DFT results

formula, space group, system, functional, remark, result
Mg2CdTeO6, R3, -, PBEsol+D3, -, electron effective mass m* 0.33 m_e
Y2GeSe, R-3m, -, PET-OMAD-S (machine-learned potential), -, volume 24.1 Å3/atom
Cd3Zn3SeTe5, P3m1, uniaxial [0001] strain of +2%, HSE06, -, a 4.406 Å; c 22.42 Å; D_calc 5.509 g/cc; average nearest-neighbor distance 2.699 Å; min. Zn–1NN distance 2.496 Å; longest Zn–neighbour distance in the first coordination sphere 2.702 Å
HfZrSi, P6_3/mmc, -, GGA-PBEsol, -, density of states within about 0.2 eV of the Fermi energy 0.385 states/eV per atom; GH 73.29 GPa; VRH-averaged elastic modulus E 186.9 GPa; c11 240.8 GPa; c12 112.2 GPa; c13 70.36 GPa
ordered Sc0.5In0.5N, R-3m, -, PET-OMAD-S (machine-learned potential), -, "lowest optical phonon frequency at Γ (imaginary shown as negative) 145.9 cm⁻¹; average lattice thermal conductivity at 300 K 10.85 W m-1 K-1; 300 K lattice thermal conductivity (LTC) transverse to the c axis 11.87 W m-1 K-1; c-axis κ_lat at 300 K 8.820 W m-1 K-1; isotopically pure lattice thermal conductivity κ_pure at 300 K, averaged over x, y and z 10.86 W m-1 K-1"
CaMgTe2, R-3m, -, LDA, -, bulk elastic modulus 49 GPa
ordered BaMgSe0.5S1.5, Pmm2, -, PET-MAD-S 1.6 (machine-learned potential), -, enthalpy of formation -2.06 eV per atom
C2Cl4S2, P2_1/c, -, LDA, without LO-TO splitting, maximum zone-center phonon frequency (no LO-TO splitting) 843 cm⁻¹